Simulation summary

formula; space group; functional; D(E) averaged from about 0.2 eV below to about 0.2 eV above EF [states/eV per atom]; near-EF spin polarization [%]; maximum spin magnetic moment on a single atom [μ_B]
HfVS4; P-4m2; DFT-PBE; 0.529; 86.29; 1.272